| crystal | symmetry | method | result |
|---|---|---|---|
| orthorhombic Cu1 K1 Pu1 S3 | Cmcm | r²SCAN | shear modulus 18.2 GPa; Young's modulus 46.6 GPa; Poisson ratio 0.28; density 5.16 g/cm³; hydrostatic bulk modulus 31.3 GPa; universal anisotropy index 3.7 |
| orthorhombic Sn1 Y5 | Cmmm | r²SCAN | plasma frequency 2.31 eV; rms Fermi velocity 2.58 ×10⁵ m/s; resistivity times mean free path 25.4 ×10⁻¹⁶ Ω m²; lowest plasma frequency 1.78 eV; highest plasma frequency 2.79 eV; resistivity times mean free path along best axis 17.7 ×10⁻¹⁶ Ω m² |